Simulation summary

* Sr2AgPd3Al4 (P-4m2): DFT-PBEsol ΔHf -0.6 eV atom⁻¹
* Zr2Fe2Cu (C2/c): PET-OMat-S (machine-learned potential) ΔHf -0.1 eV atom⁻¹
* Si2BGe (C2/m): RPA@r2SCAN (remark: doubtful: a label or description may not fit the structure that was computed) ΔHf 1.0 eV atom⁻¹
* Mn2PtIn3 (P4/mmm): SOGGA ΔHf 0.0 eV atom⁻¹
* Rb2NbO3F (I4mm): DFT-r2SCAN ΔHf -2.8 eV atom⁻¹
* In4Ga3AlSb8 (P-4m2): DFT-r2SCAN ΔHf -0.2 eV atom⁻¹
* Cu3AgCd2Si2Se8 (C2): PET-OMAD-S (machine-learned potential) ΔHf -0.3 eV atom⁻¹
* TiMoReS6 (Cm): BEEF-vdW (remark: doubtful: it includes the strain energy of another functional's geometry) ΔHf -0.9 eV atom⁻¹
* HfRhSn (Pnma): PET-OMAD-S (machine-learned potential) ΔHf -0.7 eV atom⁻¹
* RbLiPtF6 (P312): DFT-r2SCAN ΔHf -2.3 eV atom⁻¹
* MnRu5Al4 (P4/mmm): DFT (LDA) (remark: doubtful: it includes the strain energy of another functional's geometry) ΔHf -0.5 eV atom⁻¹
* FePt6Cu (I4/mmm): BEEF-vdW (remark: doubtful: it includes the strain energy of another functional's geometry) ΔHf -0.1 eV atom⁻¹
* Sc3BiS2 (Immm): PET-OMAD-S (machine-learned potential) ΔHf -1.5 eV atom⁻¹
* Au2In3Bi2 (Fmm2): DFT-r2SCAN (remark: doubtful: it includes the strain energy of another functional's geometry) ΔHf 0.0 eV atom⁻¹
* Pt5Cd (Cmmm): DFT-r2SCAN ΔHf -0.2 eV atom⁻¹
* ZrPtS4 (I41md): DFT-r2SCAN ΔHf -0.8 eV atom⁻¹